DFT results

intermetallic VCo4Al5 in P4/mmm | SevenNet-0 (machine-learned potential) | elastic tensor component C44 92.10 GPa | polycrystalline Poisson's ratio ν (Hill average) 0.342 | longitudinal wave speed c_L in a polycrystal 6.715 km/s | aggregate shear-wave velocity V_S 3.287 km/s | elastic Debye temperature θ_D 476.7 K
H2SSeY2 in P-3m1 | PET-OMAD-S (machine-learned potential) | elastic tensor component C44 75.65 GPa | polycrystalline Poisson's ratio ν (Hill average) 0.145 | longitudinal wave speed c_L in a polycrystal 6.095 km/s | aggregate shear-wave velocity V_S 3.928 km/s | elastic Debye temperature θ_D 516.7 K
platinum nickel silicide Pt2Ni12Si7 in P-6 | SevenNet-l3i5 (machine-learned potential) | elastic tensor component C44 73.36 GPa | polycrystalline Poisson's ratio ν (Hill average) 0.387
BNaO4Ti in I-4 | MACE-MPA-0 (machine-learned potential) | elastic tensor component C44 27.64 GPa | polycrystalline Poisson's ratio ν (Hill average) 0.246 | longitudinal wave speed c_L in a polycrystal 6.163 km/s | aggregate shear-wave velocity V_S 3.577 km/s | elastic Debye temperature θ_D 500.9 K